Calculated properties

## MnRu2 (space group Cmcm)
linear response in PBEsol results
electron-phonon coupling λ: 0.51

## TcMn6Os (space group P-6m2, no. 187)
linear response in PBEsol results
electron-phonon coupling λ: 0.88